Computed values

Task: estimate the RPBE result for a sheet of HfTe2 (P-3m1) (1 layer) (remark: doubtful: it includes the strain energy of another functional's geometry).
Answer: formation energy -0.8 eV per atom

Q: What does DFT-PBEsol give for neutral interstitial aluminum in AlVC2 (R3m, rhombohedral) (28 atoms/cell) (remark: doubtful: the moment doesn't fit the electron count, so bands are partly filled on this k-mesh)?
A: The net spin moment of the cell is 0.719 μB and the largest spin moment on one atom is 0.115 μB.

Task: estimate the MACE-MPA-0+D3(BJ) (machine-learned potential) result for CuPt-ordered In0.5Ga0.5Sb.
Answer: volume 32 Å³ per atom

Task: estimate the PBE+D3(BJ) result for a sheet of Bi2SSeTe (R3m) (1 layer).
Answer: mean distance to the nearest neighbour 2.938 Å, height between the outermost atoms 6.966 Å and lattice constant a 4.144 Å

Q: What does MACE-MPA-0+D3(BJ) (machine-learned potential) give for a neutral nitrogen-site vacancy (next to 2 La and 4 Sc) in LaSc3N4 (Cmmm, orthorhombic) (32 atoms per supercell, pure elements as reference)?
A: The formation energy is 2.1 eV.

Task: estimate the DFT-PBE result for a neutral tellurium-site vacancy in CdTe (cadmium-rich, 32 atoms/cell) (remark: doubtful: it includes the strain energy of another functional's geometry).
Answer: formation energy 0.7 eV

Q: What does DFT-r2SCAN give for a (001) slab of Pd4Se (P-421c, tetragonal) (d_slab = 5.6 Å)?
A: The mean distance to the nearest neighbour is 2.404 Å, the distance between the film's outermost nuclei is 5.259 Å and the shortest distance between two atoms is 2.378 Å.

Task: estimate the HSE06@PBE result for B substituting for Si (site 1 of 2) in GeSi3O8 (P-4) (1 in 6).
Answer: theoretical widest gap near the Fermi level 4.625 eV, theoretical gap between filled and empty levels 1.978 eV, net spin moment of the cell 1 μB and largest spin moment on one atom 0.271 μB

Q: What does DFT (LDA) give for a carbon-on-nitrogen substitution in GaN (Cmc21, orthorhombic) (biaxial ε∥ = +1.2% on (11-20), 12.5% C)?
A: The lattice constant a is 3.140 Å, the lattice constant b is 5.531 Å, the lattice constant c is 5.206 Å, the mean distance from the doped site to its 4 nearest neighbours is 1.949 Å and the change in volume per atom is 0.240 %.

Task: estimate the LAK result for a neutral molybdenum-site vacancy (site 1 of 2) in ordered W0.4Mo0.6N (P-6m2, hexagonal) (40 atoms per supercell, pure elements as reference) (remark: doubtful: it includes the strain energy of another functional's geometry).
Answer: formation energy -1.4 eV

Q: What does DFT-PBEsol give for Ba2CaHf2ZrO9 (Amm2, orthorhombic)?
A: The electron effective mass is 0.54 electron masses.

Task: estimate the RPBE result for the (100) surface of FeAlF5 (Immm) (9.0 Å film).
Answer: magnetic moment 0.6 μB per atom